Calculated properties

- LaInO<sub>3</sub>/BiYO<sub>3</sub> heterostructure on a (001) BiYO<sub>3</sub> substrate: a dielectric-dependent hybrid + SOC valence band step from BiYO<sub>3</sub> to LaInO<sub>3</sub> -0.820 eV, theoretical band gap E<sub>g</sub> of LaInO<sub>3</sub> 4.61 eV, theoretical band gap E<sub>g</sub> of BiYO<sub>3</sub> 3.64 eV
- Si<sub>0.6875</sub>Ge<sub>0.1875</sub>Sn<sub>0.125</sub>/Ge heterostructure on a (001) Ge substrate: HSE06 + SOC valence band step from Ge to Si<sub>0.6875</sub>Ge<sub>0.1875</sub>Sn<sub>0.125</sub> -0.326 eV, theoretical band gap E<sub>g</sub> of Ge 0.716 eV
- InP/Hg<sub>0.25</sub>Mg<sub>0.75</sub>S<sub>0.625</sub>Se<sub>0.375</sub> heterostructure on a (110) InP substrate: HSE06 + SOC valence band step from Hg<sub>0.25</sub>Mg<sub>0.75</sub>S<sub>0.625</sub>Se<sub>0.375</sub> to InP 0.992 eV, theoretical band gap E<sub>g</sub> of InP 1.38 eV, theoretical band gap E<sub>g</sub> of Hg<sub>0.25</sub>Mg<sub>0.75</sub>S<sub>0.625</sub>Se<sub>0.375</sub> 2.37 eV
- ZnO/Mg0.25Cd0.125Zn0.625O on GaN(10−10): HSE06 + SOC (remark: this method failed a lab check: barrier for holes) valence band step from Mg<sub>0.25</sub>Cd<sub>0.125</sub>Zn<sub>0.625</sub>O to ZnO 0.234 eV
- β-(Al<sub>x</sub>Ga<sub>1−x</sub>)<sub>2</sub>O<sub>3</sub> (x = 0.375)/β-(Al<sub>x</sub>Ga<sub>1−x</sub>)<sub>2</sub>O<sub>3</sub> (x = 0.25) heterostructure on a (010) β-Ga<sub>2</sub>O<sub>3</sub> substrate: a dielectric-dependent hybrid + SOC (remark: this method failed a lab check: barrier for holes) valence band step from β-Al<sub>0.5</sub>Ga<sub>1.5</sub>O<sub>3</sub> to β-Al<sub>0.75</sub>Ga<sub>1.25</sub>O<sub>3</sub> -0.0618 eV
- In0.125Al0.875N/Al0.3125Ga0.6875N on AlN(0001): HSE06 + SOC (remark: this method failed a lab check: barrier for holes) valence band step from Al<sub>0.3125</sub>Ga<sub>0.6875</sub>N to In<sub>0.125</sub>Al<sub>0.875</sub>N -0.281 eV
- Ge/GaAs heterostructure on a (110) AlAs substrate: HSE06 + SOC valence band step from GaAs to Ge 0.581 eV, theoretical band gap E<sub>g</sub> of Ge 0.670 eV, theoretical band gap E<sub>g</sub> of GaAs 1.27 eV [measured: the interface of GaAs with Ge: valence band offset 0.55 eV (in size, p-Ge on n- or p-GaAs, current-voltage)]
- In0.0625Al0.9375N/Al0.75Ga0.25N on AlN(0001): HSE06 + SOC (remark: this method failed a lab check: barrier for holes) valence band step from Al<sub>0.75</sub>Ga<sub>0.25</sub>N to In<sub>0.0625</sub>Al<sub>0.9375</sub>N 0.0689 eV
- Sr<sub>x</sub>Ca<sub>1−x</sub>SnO<sub>3</sub> (x = 0.5)/LaAl<sub>x</sub>Y<sub>1−x</sub>O<sub>3</sub> (x = 0.75) heterostructure on a (001) SrTiO<sub>3</sub> substrate: a dielectric-dependent hybrid + SOC valence band step from LaAl<sub>0.75</sub>Y<sub>0.25</sub>O<sub>3</sub> to Sr<sub>0.5</sub>Ca<sub>0.5</sub>SnO<sub>3</sub> -0.687 eV, theoretical band gap E<sub>g</sub> of Sr<sub>0.5</sub>Ca<sub>0.5</sub>SnO<sub>3</sub> 5.00 eV, theoretical band gap E<sub>g</sub> of LaAl<sub>0.75</sub>Y<sub>0.25</sub>O<sub>3</sub> 6.40 eV
- Ca<sub>x</sub>Pb<sub>1−x</sub>HfO<sub>3</sub> (x = 0.5)/Sr<sub>x</sub>Pb<sub>1−x</sub>HfO<sub>3</sub> (x = 0.5) heterostructure on a (001) Sr<sub>0.5</sub>Pb<sub>0.5</sub>HfO<sub>3</sub> substrate: a dielectric-dependent hybrid + SOC valence band step from Sr<sub>0.5</sub>Pb<sub>0.5</sub>HfO<sub>3</sub> to Ca<sub>0.5</sub>Pb<sub>0.5</sub>HfO<sub>3</sub> 0.162 eV, theoretical band gap E<sub>g</sub> of Ca<sub>0.5</sub>Pb<sub>0.5</sub>HfO<sub>3</sub> 4.42 eV, theoretical band gap E<sub>g</sub> of Sr<sub>0.5</sub>Pb<sub>0.5</sub>HfO<sub>3</sub> 4.27 eV
- BaSn<sub>x</sub>Ge<sub>1−x</sub>O<sub>3</sub> (x = 0.5)/Sr<sub>0.5</sub>Ca<sub>0.5</sub>Hf<sub>0.25</sub>Sn<sub>0.75</sub>O<sub>3</sub> heterostructure on a (001) BaSn<sub>0.5</sub>Ge<sub>0.5</sub>O<sub>3</sub> substrate: a dielectric-dependent hybrid + SOC valence band step from Sr<sub>0.5</sub>Ca<sub>0.5</sub>Hf<sub>0.25</sub>Sn<sub>0.75</sub>O<sub>3</sub> to BaSn<sub>0.5</sub>Ge<sub>0.5</sub>O<sub>3</sub> 0.429 eV, theoretical band gap E<sub>g</sub> of BaSn<sub>0.5</sub>Ge<sub>0.5</sub>O<sub>3</sub> 2.04 eV, theoretical band gap E<sub>g</sub> of Sr<sub>0.5</sub>Ca<sub>0.5</sub>Hf<sub>0.25</sub>Sn<sub>0.75</sub>O<sub>3</sub> 5.42 eV
- Ba<sub>x</sub>Pb<sub>1−x</sub>HfO<sub>3</sub> (x = 0.5)/SrZr<sub>x</sub>Hf<sub>1−x</sub>O<sub>3</sub> (x = 0.75) heterostructure on a (001) Ca<sub>0.5</sub>Pb<sub>0.5</sub>HfO<sub>3</sub> substrate: a dielectric-dependent hybrid + SOC valence band step from SrZr<sub>0.75</sub>Hf<sub>0.25</sub>O<sub>3</sub> to Ba<sub>0.5</sub>Pb<sub>0.5</sub>HfO<sub>3</sub> 0.913 eV, theoretical band gap E<sub>g</sub> of Ba<sub>0.5</sub>Pb<sub>0.5</sub>HfO<sub>3</sub> 3.99 eV, theoretical band gap E<sub>g</sub> of SrZr<sub>0.75</sub>Hf<sub>0.25</sub>O<sub>3</sub> 6.01 eV